Simulation summary

* In-Bi compound In4Bi (space group C2/m, No. 12), (001) surface plane, 16.5 Å thick film: HSE12s work function 3.98 eV
* MgCd3S2Se2 (11-20) (space group R3m, No. 160), 10.5 Å thick film: r2SCAN meta-GGA ionization potential 6.07 eV